## cubic lead zirconium oxide (Pm-3m), at 6 GPa
PBE results
calculated band gap: 2.45 eV

## B3TiW (Cmcm)
rSCAN results
calculated band gap: 0.00 eV

## TiNiGeSi (Pm)
PET-OMat-S (machine-learned potential) results
energy of formation: -0.38 eV per atom

## alpha-germanium monotelluride, at 1.5 GPa
PBEsol results
lowest optical phonon at the zone centre (negative if imaginary): 73.25 cm⁻¹